Simulation summary

PBEsol gives tetragonal Hf4IrAu (P4/mmm, tetragonal) a ΔH_f of -0.55 eV atom⁻¹.